Computed values

thermal ALD of W on W(110) from WOF4, then AlH3(N(CH3)3), doses: 10 Pa for 2 s then 100 Pa for 10 s, with 5 s purges / a mean-field microkinetic model on RPBE//rev-vdW-DF2 (worse than guessing on published processes) (remark: this model missed its lab check; saturation is unsure, as dense layers rebuild the surface; the cycles deposit an excess of the co-reactant's metal, off the film's composition, with solid Al2O3 favoured; the co-reactant alone keeps depositing its own metal) / net W gain per ALD cycle at a substrate temperature of 300 °C: 9.0 atoms/nm² / net W gain per ALD cycle at a substrate temperature of 400 °C: 3.1 atoms/nm²